First-principles data

the gas-phase oxidative addition Ni(CO)3 + N2H4 → Ni(NH2)2(CO)3
functional: CCSD(T)//ωB97X-D3(BJ) (ωB97X-V for some structures)
remark: the same calculation in ωB97M-V missed its lab check on transition metals' reaction enthalpies; a species has a lower, rearranged form; a species is a high-lying triplet, not what would really form
heat of reaction ΔH at 298 K: 112.7 kJ mol⁻¹

In-Zn-O in the amorphous phase (In:Zn at. ratio 5:1), In atom (bonded to 5 O at 2.04 to 2.41 Å), defect-free, quenched sample 7
functional: r2SCAN with semicore states
remark: such values missed their lab check, which had only other elements; a learned potential made the glass
indium-115 quadrupolar coupling C_Q: 171 MHz

β-Si3N4(0001) (NH2: 6.0 nm⁻², NH: 6.0 nm⁻²), band of the antisymmetric Si-N stretch of N bonded to Hf and two Si (one mode per cell) at the reacting site after the step N-H* + N-HfCl3* → (N)2HfCl2* + HCl (earlier: HfCl4 binds at N-H and loses Cl as HCl), 1.5 nm² cell
functional: PBEsol
remark: not checked against measurements; another conformer than in r2SCAN+rVV10; the product may have lower forms
infrared intensity per cell for polarization perpendicular to the surface: 45 km/mol

Ge(100)-(2×1), with one H on each dimer atom, etch step (*Ge)GeF3 + HF(g) + NH3(g) → *GeH + GeF4(g) + NH3(g) (HF breaking the last Ge-Ge back bond, with NH3 as the proton's relay; once the site has reacted with 2 HF), 1.28 nm² cell
functional: rev-vdW-DF2//r2SCAN+rVV10
remark: r2SCAN+rVV10 missed its lab check on barriers; a higher saddle may lie on the way; may include the relief of strain in an etched pit; the saddle covers only part of the step
reverse activation energy from an intermediate: 0.49 eV

BAs (F-43m) with Se on 1.56% of the As sites (5.7×10²⁰ cm⁻³), periodic array of neutral dopants, at the undoped r2SCAN lattice, no spin-orbit coupling
functional: HSE06 on r2SCAN geometries
remark: this method missed its lab check
Fermi energy measured from the top of the valence band: 1.966 eV
electron optical effective mass: 0.336 m₀
unscreened plasma energy ħω_p: 1.53 eV

uncovered monoclinic WO3 (001), ligand transfer O* + Hacac → O-H* + acac*, which hands acac to a top W atom (originally bonded to 5 O), 1.08 nm² cell
functional: r2SCAN+rVV10
remark: its electronic state is in doubt; the saddle covers only part of the step; the saddle may be that of another motion
Bader charge of the reacting W atom at the transition state: 3.12 e
Bader charge of the reacting H atom at the transition state: 0.63 e

P-doped amorphous SiO2 (PSG) with eight Si atoms for every P atom (simulation cell Si32P4O74), reaction Si-O + CH3OH → Si-OCH3 + H-O of one molecule with one Si-O bond, at one 1.63 Å bond picked for a low transition state, with the attacked Si bonded to 4 O, and the leaving O to 1 P and 1 Si at an angle of 155° to the bond
functional: PBE0-D3(BJ) on r2SCAN+rVV10 geometries
remark: the glass is a bond-switching model
calculated Γ-point band gap of the cell before the molecule is introduced: 7.85 eV
calculated HOMO–LUMO gap of the reactant-complex cell at Γ: 7.87 eV
calculated zone-centre energy gap of the cell at the reaction's saddle point: 7.25 eV
calculated HOMO–LUMO gap of the product cell at Γ: 7.89 eV

antiferrodistortive TiSrO3, Ru at the Ti position, charge -1, spin 1/2, about C4h symmetry, nucleus: O with 2 Ti at 1.94 to 1.98 Å and 2 Sr at 2.66 to 2.69 Å, 4.26 Å from the atom with the most spin, mean of 4 alike
functional: HSE06
remark: some of the distortion may be the host's own
smallest-magnitude principal value of the ¹⁷O hyperfine tensor: 0.02 MHz
principal component of A(¹⁷O) with the second-largest magnitude: 0.03 MHz
¹⁷O principal hyperfine coupling constant (largest in magnitude): -1.66 MHz
core contribution to the ¹⁷O Fermi contact term: 0.31 MHz

α-cristobalite SiO2(101) with 4.9 single silanols per nm², band of the Si-O stretch of OH bonded to Hf and Si (one mode per cell) at the reacting site before the step O-HfCl3* + MeOH → O-HfCl2(OMe)* + HCl (earlier: HfCl4 binds at O-H and loses Cl as HCl), 1.6 nm² cell
functional: rev-vdW-DF2
average length of the stretching bonds: 1.688 Å

HfO2 [Pca21], Ti on Hf's site next to interstitial H, charge -2, spin 1/2, about C1 symmetry, nucleus: O with 2 Hf at 2.05 to 2.07 Å, 1 Ti at 2.08 Å and 1 H at 2.34 Å, 2.08 Å from the atom with the most spin
functional: PBEsol on HSE06 geometries
remark: the electron may be partly the host's own
isotropic ¹⁷O hyperfine constant A_iso: 2.90 MHz
uniaxial hyperfine constant b of the oxygen-17 nucleus (A∥ = a + 2b): -1.05 MHz
¹⁷O NQCC: 1.27 MHz
N↑ − N↓ in the atom's Voronoi cell: -0.001 electrons

F + Al(CH3)2Cl → HF + Al(CH2)(CH3)Cl (abstraction, gas phase)
functional: transition-state theory with Eckart tunneling on r2SCAN-D4//ωB97X-D3(BJ)
remark: in ωB97M-V at 300 °C it's limited by collisions, so only an upper bound; overstated, as the saddle lies below the reactants; the pair may be trapped as a complex
log10(k_∞/cm³ molecule⁻¹ s⁻¹) at 100 °C: -9.3
log10(k_∞/cm³ molecule⁻¹ s⁻¹) at 200 °C: -9.2
log10(k_∞/cm³ molecule⁻¹ s⁻¹) at 300 °C: -9.2
log10(k_∞/cm³ molecule⁻¹ s⁻¹) at 400 °C: -9.1

the reaction WO2Cl* → WO2* + Cl* on Si-terminated tetragonal WSi2(112) precovered with 12.9 O per nm², 1.24 nm² cell
functional: r2SCAN+rVV10//rev-vdW-DF2
remark: the same calculation in rev-vdW-DF2 missed its lab check on clean surfaces' barriers; the saddle has no imaginary mode on a rigid slab; the surface itself rearranges; the layer rearranges into a higher form than its reference, and a lower one may exist; may include a further rebuilding of the surface
coverage-induced shift of the transition-state energy from its clean-surface value, both relative to the gas phase: 1.12 eV

CoH(PF3)4/Si-terminated CoSi2(111) with an H precoverage of 8.1 nm⁻², 1.49 nm² cell
functional: rev-vdW-DF2
remark: the layer has a lower arrangement that the search missed
adsorbate net charge from Bader charge analysis: -0.12 e
work function shift upon adsorption: 0.16 eV
upper end of the adsorbate's harmonic vibrational spectrum: 1879 cm^-1

MoN [Pnma], Zn at the N position
functional: RPBE on r2SCAN geometries
remark: not checked against measurements; the perfect host can distort, which makes this less sure
heat of solution of zinc (references: bulk Zn, N2): 4.68 eV

phosphorus-doped ZnSe (F-43m) with a dopant concentration of 6.9×10²⁰ atoms/cm³ (3.12% of the selenium replaced), periodic array of neutral dopants, at the undoped r2SCAN lattice, no spin-orbit coupling
functional: LAK on r2SCAN geometries
remark: the same calculation in HSE06 missed its lab check
upward shift of the absorption onset energy: 0.194 eV
optical effective mass of holes m*_opt: 0.740 m₀
unscreened plasma energy ħω_p: 1.13 eV

Mo at the Σ9 (114)[1-10] symmetric tilt grain boundary in fcc Ir, substituting for Ir, 0.8 solute atoms per nm²
functional: LAK + Landauer transport
remark: the same calculation in r2SCAN missed its lab check on pure metals' clean boundaries; a lower structure may exist; may not be converged
impurity-induced excess boundary resistance (resistance × area): 0.043 fΩ m²
specific resistance: 0.613 fΩ m²
average reflection probability R: 55.2 %
Landauer conductance per unit area: 0.9010 ×10¹⁵ S/m²

monolayer of PtS2 atop a polar Al2Te3 monolayer isostructural with α-In2Se3, 2×2 on √3×√3 cells, rotated by 30°, the polar layer strained to fit, as the polar layer's dipole switches from away from PtS2 to toward it
functional: optB86b-vdW
remark: not checked against measurements; rough, as the gap is nearly or fully closed; sensitive to the choice of valence shells
change in total energy per unit area: 0.34 meV/Å^2

NH3-assisted hydrolysis of the Si–N bond in the silicon nitride cluster model Si(NH2)F2-N(SiH3)2 in aqueous solution, 3 further explicit waters, etchant at 1 mol/L, associative path
functional: ωB97M-V/C-PCM//B3LYP-D4
remark: this method missed its lab check; in ωB97M-V/SMD it lies below a neighboring minimum, so is no barrier from that side
G_rel of the 2nd TS (2 H transfers, T = 25 °C, zero at isolated reactants): 27.7 kJ mol⁻¹
Gibbs energy change from the isolated reactants to the fifth transition state (H transfer) at 25 °C: -19.1 kJ mol⁻¹

Re [P63/mmc], suspended (10-10)-oriented film, 1.91 nm in thickness,, 16 atomic layers, both faces Re-terminated and cut 0.80 Å above the next layer
functional: r2SCAN
relaxed d_1,2 (top layer = 1): 0.667 Å
relaxed d_2,3 (top layer = 1): 1.590 Å
relaxed d_3,4 (top layer = 1): 0.783 Å

a shorted capacitor of polar (Pca21) HfO2 (001) between Ti-ended TiN(111) electrodes, 8 cation planes thick, rock-salt TiN strained to fit the film, abrupt single-domain model, polarization counted from cubic fluorite, with 1/2 O removed for each outermost cation at its top interface, polarized toward the top interface, at the interface that the polarization points away from
functional: r2SCAN+rVV10
remark: not checked against measurements
out-of-plane separation Δz between the film's outermost cations and the electrode's terminating plane: 2.75 Å
Δz_buckling (first electrode layer): 0.18 Å
QTAIM charge per unit area on the closer half of the electrode: 6.22 e/nm²
⟨q_Bader⟩ of the film's outermost O atoms: -1.40 e
Δz_max of the film's O beyond its outermost cations: 1.64 Å

silicon (100) surface (2×1) whose dimers each carry one hydrogen atom and one OH group, with all the groups on the same side of the row, Si atom (bonded to 2 Cl, and to O of the surface) of intact adsorbed SiCl2, coverage 0.85 per nm²
functional: r2SCAN+rVV10
remark: the surface is metastable, as it has a lower form; at best metastable, as a reacted form is lower
shortest Si–Cl bond: 2.16 Å
maximum bond distance r_max(Si–Cl): 2.19 Å
r(Si_ads–O_surf): 1.88 Å
height relative to the topmost heavy atom of the surface before adsorption: 1.5 Å

GaAs, As antisite on the Ga site complexed with B at the Ga position, charge +1, spin 1/2, about Cs symmetry, nucleus: B with 4 As at 2.13 to 2.16 Å, part of the defect, 2.13 Å from the atom with the most spin
functional: HSE06
¹¹B quadrupolar coupling constant C_Q: -0.13 MHz
N↑ − N↓ in the atom's Voronoi cell: 0.025 electrons
local s-channel spin population (PAW-sphere projection): 0.001 electrons
p-projected spin magnetization within the atom's PAW sphere: 0.005 electrons

single O vacancy near where noncrystalline Al2O3 meets the (11-20) face of ZnO, 3.5 Å into the amorphous Al2O3 from interface 2, at a site bonded to 3 Al, Fermi level at the VBM of ZnO, against O2 molecules
functional: HISS
remark: one site in one model; not checked against measurements
ΔE_f, charge state 0: 6.99 eV

the reaction Hf(NH3)Cl* → HfCl* + NH3* on Hf/N-terminated HfN(100)
functional: rev-vdW-DF2
remark: the saddle is mainly another motion than the bond's breaking
Hf–N distance in the transition state, breaking bond: 2.38 Å
absolute value of the transition-state imaginary frequency, frozen slab: 44 cm^-1
net atomic Bader charges summed over the adsorbate in the transition state: 0.25 e
ΔZPE‡ (forward): -0.01 eV